First-principles data

With r²SCAN+rVV10, we obtain for 1L-MoS2 after adsorption of 5.7 H/nm² (cell area 1.40 nm²) (remark: a rebuilt layer, which a real surface needn't reach; from a provisional projection; its electronic state is in doubt) a ⟨ICOHP⟩ of intact S–Mo backbonds, after modification, surface S with 1 added H of -2.62 eV.